| Formula | Symmetry | Method | ΔH_f [eV per atom] |
|---|---|---|---|
| trigonal HfTi₃Al₂ | P-3m1, #164 | r2SCAN+SOC | -0.35 |